bare Co(0001), ordered monolayer of the sulfonic acid C10H5F17O3S (R-SO3H → RSO3* + ½ H2, R = 1H,1H,2H,2H-perfluorodecyl), 3.81 molecules per nm², 2 per cell by rev-vdW-DF2 (remark: this kind of calculation missed its lab check; such tilts were far too large) → mean tilt angle θ of the tails relative to the surface normal 28.5 deg
bare GaN(10-10), ordered monolayer of the amine C8H19N (R-NH2 → RNH2*, R = octyl), 2.43 molecules per nm², 2 per cell by rev-vdW-DF2 (remark: this kind of calculation missed its lab check; such tilts were far too large; protons moved, so the layer isn't quite the equation's product) → mean tilt angle θ of the tails relative to the surface normal 68.5 deg